At the r2SCAN level, Au2ScZn3 (P6/mmm, no. 191) shows an Au quadrupolar coupling constant C_Q (absolute value) of 66.2 MHz and a highest NQR transition frequency for Au of 33.1 MHz. According to r2SCAN, a neutral scandium monovacancy (V_Sc) in PdScZn (Cmcm, no. 63) (Sc-rich) (remark: ends as Zn on Sc's site beside a vacancy of Zn) has a change in net magnetic moment of 0.0 μB.